crystal & system & theory & remark & stress-free strain along c [%] & stress-free strain perpendicular to c [%] & (Δa/a)/N$_{dopant}$ [Å³] & calculated energy gap change attributable purely to doping-induced lattice strain [eV] \\
\hline
Zn$_2$SnO$_4$ (P$_{4122}$) with 6.25% Si substitution for Zn (1.5×10²¹ cm⁻³) & periodic array of neutral dopants, site beside 4 O, at the undoped r2SCAN lattice, site symmetry 2 & r2SCAN & not checked against measurements; another form is close in energy, and other methods may prefer it & 0.281 & 0.254 & 1.71 & -0.033 \\